First-principles data

Q: What does HSE06 give for a pair made of tin incorporated on the gallium sublattice and a missing gallium atom in AsGa (charge -1, spin 1/2, about C1 symmetry, nucleus: As with 4 Ga at 2.45 to 2.48 Å, 4.07 Å from the atom with the most spin, the lower in isotropic coupling's size of 2 such) (remark: probably depends on the cell's size; sensitive to the k-mesh; rough, as it's sensitive to the k-mesh)?
A: The arsenic-75 quadrupolar coupling constant CQ is 9.99 MHz and the EFG asymmetry parameter η is 0.42.